At the DFT (r2SCAN) level, tetragonal WCuAl4 [P4/mmm] shows a bulk resistivity at room temperature of 22.1 micro-ohm cm.

According to hybrid DFT (HSE06), rhombohedral Ge3Si11 [R3m] has a calculated band-gap energy of 1.09 eV.

According to DFT (r2SCAN), ZnO [R3m] (+4.5% uniaxial strain along [0001], other dimensions held) has a nearest-neighbor distance averaged over all atoms of 2.002 Å, a distance from zinc to the closest atom in its first coordination shell of 2.001 Å and a maximum first-shell bond length around zinc of 2.022 Å.

According to DFT-PBEsol, monoclinic Ba2Ag5YSe5S [Cm] has a conduction-band effective mass of 0.48 m₀.

According to DFT (LDA), rhombohedral V2GeO [R3m] has a density of states within about 0.2 eV of the Fermi energy of 1.086 states/eV per atom and a ⟨vF⟩ of 1.737 10⁵ m/s.

According to vdW-DF3-opt1, trigonal ordered Mg0.75Hg0.25O [P3m1] has a calculated band-gap energy of 0.27 eV.

At the DFT-PBEsol level, cubic Cu7Ge [Fm-3m] shows a softest optical mode frequency at q = 0 (negative if unstable) of 100.2 1/cm, an electron-phonon mass enhancement parameter λ of 0.183 and an electron mean free path at 300 K of 20.65 nm.

At the r2SCAN+D3(BJ) level, orthorhombic VWS4 [Amm2] (on the lattice of NbWS4) (remark: without LO-TO splitting) shows a highest-frequency Γ mode without LO–TO splitting of 428 1/cm.